Calculated properties

C5H6N2O2S (P-1) | r2SCAN+rVV10 | sulfur electric field gradient (Vzz) 2.39 ×10²¹ V/m² | S quadrupolar asymmetry parameter ηQ 0.47 | S NQCC (absolute value) 4.00 MHz | highest S NQR frequency 2.07 MHz
Ta4AuZnC2 (P-6m2) | r²SCAN | ħω_p 3.79 eV | root-mean-square Fermi velocity 4.07 ×10⁵ m/s | bulk resistivity × electron mean free path 15.3 ×10⁻¹⁶ Ω m² | minimum plasma frequency 3.62 eV | largest principal plasma frequency 3.86 eV | product of bulk resistivity and mean free path (ρ0λ) along the optimal axis 14.5 ×10⁻¹⁶ Ω m²
BaSr2WO6 (P21/c) | r²SCAN | electron effective mass for density of states calculations 0.97 m_0 | effective density of states for electrons at room temperature 2.4e+19 per cm³ | spacing of the two lowest CBs 0.21 eV | hole effective mass 4.8 m_0 | hole DOS mass mdh 7.4 m_0 | effective density of states in the valence band at room temperature 5e+20 per cm³
La3Ti2TaO11 (Pmc21) | r2SCAN+SOC | magnitude of the valence-band spin splitting 0.00 meV | CB spin splitting 0.00 meV
ScIr2Al (Fm-3m) | r²SCAN | partial DOS of Sc 3d states at EF per eV and Sc atom 0.038 | partial DOS of Ir 5d states at EF per eV and Ir atom 0.076 | partial DOS of Al 3p states at EF per eV and Al atom 0.016
SbTeCl (P63mc) | r2SCAN+rVV10 shifted to the HSE06 gap | n⊥c (λ = 589 nm) 4.11 | nc(589 nm) 3.43
Rb2NpI2Br4 (I4/mmm) | r2SCAN+U | rubidium electric field gradient (Vzz) 0.72 ×10²¹ V/m² | Rb quadrupolar asymmetry parameter ηQ 0.00 | Rb NQCC (absolute value) 2.33 MHz | highest Rb NQR frequency 1.17 MHz | iodine electric field gradient (Vzz) 12.2 ×10²¹ V/m² | I quadrupolar asymmetry parameter ηQ 0.00
Rb3PaPu3S8 (R-3m) | r2SCAN+rVV10 | volume per atom 30.1 Å3/atom